First-principles data

r2SCAN meta-GGA predicts that CaCu<sub>9</sub>Zn<sub>4</sub> (I4/mcm, no. 140) has an atomic volume of 13.9 Å³/atom.

r2SCAN meta-GGA predicts that Cu<sub>4</sub>VO<sub>5</sub> (P1, no. 1) has an atomic volume of 11.9 Å³/atom.

r2SCAN meta-GGA predicts that ScZr<sub>2</sub> (P6<sub>3</sub>/mmc, no. 194) has an atomic volume of 23.7 Å³/atom.

r²SCAN+U gives CsCu<sub>2</sub>AsO<sub>4</sub> (I-42d, no. 122) an atomic volume of 19.5 Å³/atom.